Computed values

When silicon-site palladium (Pd_{Si}) in Heusler FeCo2Si (substituted fraction x = 1/8) is calculated with PBEsol, the total spin magnetic moment of the cell is 41.53 μ_B and the largest local magnetic moment (spin contribution) is 2.741 μ_B.

We ran HSE06 on rhombohedral Pt5NiAl9 (R3, no. 146) and found that its computed E_gap is 0.00 eV.

When a neutral Y vacancy in Y3GaO (Pm-3m) (40-atom cell) is calculated with r²SCAN, the mean outward displacement of first-shell atoms from the defect site is -0.006 Å and the max. displacement of host atoms is 0.157 Å.

When rhombohedral Sn4ZnRh2 (R-3m, no. 166) is calculated with PBEsol, the bulk modulus is 95 GPa.